Within MS0, VSn₂S₃Te₂Se in Cm (using the TaSn₂S₃Te₂Se cell parameters) is found to have a calculated band gap of 0.00 eV.
FeSn₂TaO₈ in Immm was studied in PBEsol (remark: not the ground state), where its calculated band gap equals 0.34 eV.
Pd₂Ag₂Sn₃ in Amm2 was studied in HSE03, where its calculated band gap equals 0.00 eV.
Ba4SrMgN2Bi2 in Cmmm was studied in HSE12, where its calculated band gap equals 0.38 eV.
V4Pd4AgAu3 in C2 (+1% biaxial strain in the (001) plane, other dimensions held) was studied in r2SCAN, where its calculated band gap equals 0.00 eV.
Within HSE06, Cd₃MgS₂Se₂ in R-3m is found to have a calculated band gap of 1.18 eV.
Within r2SCAN+SOC, MgGa2SnN4 in Pmm2 is found to have a calculated band gap of 1.09 eV.
Ca5Ag4Al in P4/mmm was studied in r2SCAN+SOC, where its calculated band gap equals 0.00 eV.
SnBrI in Pnma (+0.5% biaxial strain in the (001) plane) was studied in GW (G0W0 from HSE06), where its calculated band gap equals 3.61 eV.
Within HSE06, TaNbIr6 in P-6m2 (+4.5% biaxial strain in the (0001) plane) is found to have a calculated band gap of 0.00 eV.
Within r2SCANh, Y₃TaS₇ in Cmcm is found to have a calculated band gap of 1.58 eV.
Within HSE06, Pu₄BiPb₃ in Pm-3m (remark: not the ground state) is found to have a calculated band gap of 0.00 eV.
SnSb₃ in Pmm2 was studied in revTPSS (remark: doubtful: it relaxed to a cell whose proportions differ from the given one's by over 8%), where its calculated band gap equals 0.00 eV.
Within rev-vdW-DF2, VSn₂S₂Se₄ in C2/m is found to have a calculated band gap of 0.00 eV.
Li₂TiCl₆ in P-31m was studied in CAM-B3LYP, where its calculated band gap equals 6.66 eV.
Y₂Ni₂Sn in Immm (using the Y₂Ni₂Al cell parameters) was studied in PBEsol, where its calculated band gap equals 0.00 eV.